DFT results

crystal; system; functional; remark; quadrupole coupling C_Q of ¹⁷O [MHz]
a-InGaZnO₄; "O atom (bonded to 1 In, 1 Ga and 1 Zn; 3.04 Å from the defect) at an O vacancy (charge 0; the missing O was bonded to 1 In, 1 Ga and 1 Zn; nearest metals Ga at 1.8 Å, In at 2.1 Å, Zn at 2.4 Å, Ga at 2.8 Å and Ga at 3.2 Å)"; LAK on r2SCAN geometries; "such values missed their lab check; a learned potential made the glass; it may ionize in a larger cell"; 5.39